Calculated properties

With r2SCAN meta-GGA, we obtain for intermetallic BaSr<sub>5</sub>Au<sub>6</sub> in Cmmm, no. 65 a real part of the dielectric constant at a wavelength of 633 nm of -3.9 and an imaginary relative permittivity (2nk) at 633 nm of 5.5.